Simulation summary

Compound; Space group; System; Theory; Remark; Result
body-centered tetragonal In; -; Cd(In), 1 in 27; r²SCAN; -; density of states N(E) averaged over approximately EF ± 0.4 eV 0.419 states/eV per atom
NbWMo2Ru2Al2; P-4m2; -; PBEsol; -; density of states N(E) averaged over approximately EF ± 0.4 eV 0.887 states/eV per atom
HfTiTe4; P-3m1; neutral Ti(Te) (next to 3 Hf), 24-atom cell; PBE+D3(BJ); -; density of states N(E) averaged over approximately EF ± 0.4 eV 0.618 states/eV per atom
NbMoRu6; P4/mmm; neutral V(Nb), under +2% of biaxial strain in the (001) plane, 32-atom cell; LAK; -; density of states N(E) averaged over approximately EF ± 0.4 eV 1.129 states/eV per atom
TaSi2C3; P3m1; neutral V(Si) (site 2 of 4), 48-atom cell; rev-vdW-DF2; -; density of states N(E) averaged over approximately EF ± 0.4 eV 0.228 states/eV per atom
Pd; Fm-3m; Al(Pd), 1 in 27; PBEsol; doubtful; density of states N(E) averaged over approximately EF ± 0.4 eV 1.347 states/eV per atom
ScRuP; P-62m; S substituting for P (next to 6 Ru and 3 Sc), 16.7% S; revTPSS; -; density of states N(E) averaged over approximately EF ± 0.4 eV 0.419 states/eV per atom
AgCuAs2S2; Pmn21; neutral Ag vacancy, 24-atom cell; PBE; doubtful; density of states N(E) averaged over approximately EF ± 0.4 eV 0.180 states/eV per atom
dyscrasite (Ag3Sb); Pmm2; neutral V(Sb), 32-atom cell; PBE; -; density of states N(E) averaged over approximately EF ± 0.4 eV 0.328 states/eV per atom
rock-salt ScS; Fm-3m; -; PBEsol; -; density of states N(E) averaged over approximately EF ± 0.4 eV 0.513 states/eV per atom
CSi3; P-4m2; Al substituting for Si (next to 4 Si), 1 in 24; PBEsol; -; density of states N(E) averaged over approximately EF ± 0.4 eV 0.237 states/eV per atom
LaYAl4; F-43m; Zr substituting for La, 1 in 4; PBE; -; density of states N(E) averaged over approximately EF ± 0.4 eV 0.548 states/eV per atom
HfTiSi2; P2_1/m; As(Si) (next to 4 Hf, 2 Si and 3 Ti), 1 in 16; PBE; doubtful: the average over energy may be far from the value at the Fermi level itself, and can even change the other way; density of states N(E) averaged over approximately EF ± 0.4 eV 0.378 states/eV per atom
WTiSe4; -; 2D form; PBEsol; -; density of states N(E) averaged over approximately EF ± 0.4 eV 0.550 states/eV per atom
α-Sr2CrO4; -; Fe(Cr), 1 in 5; PBEsol; -; "density of states N(E) averaged over approximately EF ± 0.4 eV 0.415 states/eV per atom; spin polarization near EF 61.17 %; net spin magnetization integrated over the cell 10.96 μ_B; highest spin moment of any atom 2.666 μ_B"
h-ZrRuP; P-62m; -; PBE; -; density of states N(E) averaged over approximately EF ± 0.4 eV 0.531 states/eV per atom
simple cubic Ge; -; -; r²SCAN; -; density of states N(E) averaged over approximately EF ± 0.4 eV 0.433 states/eV per atom
BaAl2Si2; Pnma; -; revPBE; -; density of states N(E) averaged over approximately EF ± 0.4 eV 0.127 states/eV per atom
InB3P2Sb2; Pm; -; PBEsol; -; density of states N(E) averaged over approximately EF ± 0.4 eV 0.280 states/eV per atom
Si5C3; Pm; -; WC; -; density of states N(E) averaged over approximately EF ± 0.4 eV 0.135 states/eV per atom
Sr4Bi3; I-43d; -; LDA; doubtful; density of states N(E) averaged over approximately EF ± 0.4 eV 0.530 states/eV per atom
Cu3Ge; P-6m2; -; PBEsol; -; density of states N(E) averaged over approximately EF ± 0.4 eV 0.321 states/eV per atom
Zr2Ti2CN3; R3m; -; r²SCAN; -; density of states N(E) averaged over approximately EF ± 0.4 eV 0.339 states/eV per atom
In4SeS3; Pm-3m; -; LDA; -; "density of states N(E) averaged over approximately EF ± 0.4 eV 0.453 states/eV per atom; GH 17.38 GPa; Hill-averaged Young's modulus 48.14 GPa; VRH Poisson's ratio 0.385; polycrystalline longitudinal elastic wave velocity vl 3.937 km s⁻¹; vt (polycrystal) 1.705 km s⁻¹"